We ran r2SCAN molecular dynamics on the recoil ejection of Zn from the surface of fluorinated wurtzite ZnO(0001), with 5.6 bridging F per nm² (kick along the outward normal to the Zn atom, which has 3 Zn-O and 2 Zn-F bonds to the surface and lies 1.10 Å below the highest atom, 1.08 nm² cell at 0 K, one trajectory after a recoil of 5.727 eV, the departing fragment being the kicked atoms with any ligands that hung on them, less any that have broken away) and found that its height gained by the departing fragment at t = 14.23 fs is 0.57 Å, its height gained by the departing fragment at t = 26.84 fs is 1.01 Å, its height gained by the departing fragment at t = 44.58 fs is 1.50 Å, its height gained by the departing fragment at t = 71.58 fs is 2.00 Å, its height gained by the departing fragment at t = 119.58 fs is 2.52 Å and its height gained by the departing fragment at t = 173.58 fs is 3.02 Å.